Crystal  Space group  System  experiment  Method  Remark  Computed bandgap [eV]
rhombohedral AgAlF6  R-3, #148  -  -  TM  doubtful: a missing or small moment may come from starting with too little spin, or none  0.00
HfSn2Se6  R-3  -1% biaxial strain in the (0001) plane  -  r2SCAN+D3(BJ)  -  0.55
Zr4HfAlN6  C2/m  +1% biaxial strain in the (001) plane  -  HSE06  -  0.00
ZnTiF6  Fm-3m  at 16 GPa  -  WC  -  4.21
InGa4AlP6  Pmm2  +3% uniaxial strain along [001]  -  MGGAC  -  2.05
CuMn2InTe4  I-42m  -  -  PBEsol+DMFT  -  0.97
orthorhombic C5H3I2N  Fmm2, #42  pressurized to 3 GPa  -  rVV10  -  2.36
W2Mo8AlNi  P-1  -  -  r2SCAN  -  0.00
CuTi2Sb3  P-4m2  +5.4% shear strain between [100] and [001]  -  PBEsol+DMFT  -  0.00
Cd5S3Se2  Cm  -  -  PBE0  -  2.45
rhombohedral ordered Cd0.25Zn0.75S0.75Te0.25  R3m, #160  -  -  N12  -  1.29
tetragonal Al9NiRu2Ti4  P4mm, #99  +1% [001] uniaxial strain  -  LDA  -  0.00
Pb3STe2  P3m1  -  -  PBEsol  -  0.69
tetragonal MoIn  P4/nmm, #129  -  -  LDA  -  0.00
cubic Sn2Rh  Fm-3m, #225  -  Sn2Rh (C16, I4/mcm): band gap = 0 eV (a metal, no gap)  HSE12s  -  0.00
Ba3NiO4  R-3c  -  -  HSE06  -  3.43